According to PBE0-D3(BJ), the gas-phase reaction GaHMe2 → GaMe2 + H has a length of the Ga-H bond to the dissociating ligand before dissociation of 1.565 Å, a total Wiberg-Mayer bond order to the dissociating ligand of 0.92, a compliance-based force constant of the bond that breaks of 216 N/m, an atoms-in-molecules (AIM) charge on the leaving ligand in the reactant of -0.42 e and a non-ZPE-corrected dissociation energy to fragments in their unrelaxed geometries of 340 kJ/mol.
At the PBE0-D3(BJ) level, the gas-phase reaction GaH2(NEt2) → GaH(NEt2) + H shows a length of the Ga-H bond to the dissociating ligand before dissociation of 1.547 Å, a total Wiberg-Mayer bond order to the dissociating ligand of 0.94, a compliance-based force constant of the bond that breaks of 232 N/m, an atoms-in-molecules (AIM) charge on the leaving ligand in the reactant of -0.39 e and a non-ZPE-corrected dissociation energy to fragments in their unrelaxed geometries of 346 kJ/mol.
At the PBE0-D3(BJ) level, the gas-phase reaction GaH → Ga + H shows a length of the Ga-H bond to the dissociating ligand before dissociation of 1.674 Å, a total Wiberg-Mayer bond order to the dissociating ligand of 0.96, a compliance-based force constant of the bond that breaks of 145 N/m, an atoms-in-molecules (AIM) charge on the leaving ligand in the reactant of -0.51 e and a non-ZPE-corrected dissociation energy to fragments in their unrelaxed geometries of 275 kJ/mol.
According to PBE0-D3(BJ), the gas-phase reaction GaH2Me → GaHMe + H has a length of the Ga-H bond to the dissociating ligand before dissociation of 1.560 Å, a total Wiberg-Mayer bond order to the dissociating ligand of 0.94, a compliance-based force constant of the bond that breaks of 221 N/m, an atoms-in-molecules (AIM) charge on the leaving ligand in the reactant of -0.41 e and a non-ZPE-corrected dissociation energy to fragments in their unrelaxed geometries of 341 kJ/mol.